MGGAC gives the C(i)× defect in Ca2RhPt3 [R-3m] (24-atom host supercell) a density of states within about 0.4 eV of the Fermi energy of 0.511 states/eV per atom.
PET-OMat-S (machine-learned potential) predicts that a neutral Si-on-Ir antisite in SrIrSi [P4/nmm] (24-atom cell, from the pure elements) has an E_form of 2.23 eV.
HSE06 gives the (010) surface of PtPd5GeSi2 [Amm2] (16.7 Å film) a calculated band gap of 0.00 eV.
HSE06 predicts that Cu2HgGeS2Se2 [C2] has a calculated widest DOS gap near the Fermi level EF of 0.849 eV and a calculated energy gap between occupied and unoccupied states of 0.849 eV.
HISS gives YAgOSe(11-20) surface [R-3m] (9.9 Å thick film) a calculated minimum direct band gap of 2.252 eV.
MACE-MPA-0 (machine-learned potential) predicts that the Na(In) defect in bcc indium metal (1/32 substitution) has a substitution energy of -0.36 eV.
LAK predicts that the (11-20) surface of NaInSe2 [R-3m] (6.0 Å film) has an IP of 4.99 eV.
SevenNet-l3i5 (machine-learned potential) gives MgRhCuSn [F-43m] a V/N of 16.0 Å³ per atom.
HISS+SOC predicts that the Sn(Pb)× defect (site 3 of 3) in Pb6SnS7 [Immm] (28-atom host supercell) has a calculated widest DOS gap near the Fermi level EF of 0.272 eV and a calculated energy gap between occupied and unoccupied states of 0.272 eV.
PBEsol+DMFT gives La2IrRhAu [Pm] a largest long-lived d-shell local moment in the paramagnetic state of 0.055 μ_B, a max. instantaneous d moment of 1.197 μ_B and a QP mass enhancement of 1.028.
WC predicts that KScTl2I6 [R3] has a calculated widest DOS gap near the Fermi level EF of 2.214 eV and a calculated energy gap between occupied and unoccupied states of 2.214 eV.
HSE06 predicts that In2AlAs2Sb(010) surface [Cm] (6.5 Å thick film) has a nearest-neighbor distance averaged over all atoms of 2.555 Å, a film thickness measured between the outermost atomic centers of 5.077 Å and a smallest interatomic separation of 2.420 Å.
PBEsol predicts that the Zr(Al) defect in chalcopyrite silver aluminum ditelluride (1/10 substitution) has a total magnetic moment per cell of 1 μ_B and a maximum site-projected spin moment of 0.567 μ_B.
HSE06 gives TiMo5PtAl [Pmm2] a formation energy per atom of -0.23 eV per atom.
r2SCAN gives FePt4(100) surface [I4/m] (12.2 Å thick film) a net magnetization of 0.94 μB/atom.
PET-OMat-S (machine-learned potential) gives LaHfAs2 [R-3m] a V/N of 24.0 Å³ per atom.
GFN1-xTB (tight binding) gives the Mo(Se)× defect (site 2 of 5) in a sheet of NbMo4SSe9 (30-atom host supercell) a density of states within about 0.4 eV of the Fermi energy of 0.230 states/eV per atom.
HSE06 predicts that the Ba(Zr)× defect (site 2 of 3) in Ba2Zr6O13 [C2/m] (42-atom host supercell) has a density of states within about 0.4 eV of the Fermi energy of 0.031 states/eV per atom.
AM05 gives the (10-10) surface of Pb4S2SeTe [R-3m] (3.7 Å film) an IP of 4.24 eV.
WC predicts that Si substituting for Sn in δ-AuSn [P63/mmc] (4.17% Si) (remark: doubtful) has a density of states within about 0.4 eV of the Fermi energy of 0.434 states/eV per atom.
HSE12s gives NiCu2Sn4(10-11) surface [R-3m] (10.8 Å thick film) a calculated band gap of 0.00 eV.
r2SCAN0 predicts that ordered PtSn0.75Ge0.25Se [P1] (remark: doubtful: it includes the strain energy of another functional's geometry) has an energy of mixing ΔE_mix (reference states: PtSnSe and PtGeSe, both in space group Pca21) of 16.98 meV atom⁻¹.
r2SCAN gives Ni substituting for Cu in ZrCuGeAs [P4/nmm] (1 in 8) a substitution energy of -0.40 eV.
r2SCAN+rVV10 predicts that the V(Ga)× defect (10-fold site) in Mg3Ag2Ga4Al2 [P-3m1] (44-atom simulation cell, with respect to the elemental phases) (remark: doubtful: it includes the strain energy of another functional's geometry) has an E_form of 0.18 eV.
r2SCAN gives the (110) surface of ScAu2Zn [Fm-3m] (6.9 Å film) a density of states within about 0.2 eV of the Fermi energy of 0.449 states/eV per atom.
PBEsol predicts that the (10-10) surface of UCuGa [P63/mmc] (11.9 Å film) has a net magnetization of 0.86 μB/atom.
LDA predicts that Rb2Pd3S4(010) surface [Fddd] (8.0 Å thick film) has a WF of 4.57 eV.
r2SCAN predicts that the O(i)× defect in RbFeO6I [P312] (27-atom host supercell) has a total magnetic moment per cell of 8 μ_B and a maximum site-projected spin moment of 1.804 μ_B.
WC gives SrCd2(110) surface [Imma] (4.3 Å thick film) a WF of 2.19 eV.
LDA gives Ge substituting for Al in In2AlPSb2 [I-4m2] (1 in 5) (remark: doubtful) a substitution energy of 1.05 eV.
r2SCAN predicts that HfTi2Fe3Ir3Ga3 [Imm2] has a V/N of 13.6 Å³ per atom.
AM05 predicts that Ti6C3O2(110) surface [C2/m] (8.7 Å thick film) has a calculated band gap of 0.00 eV.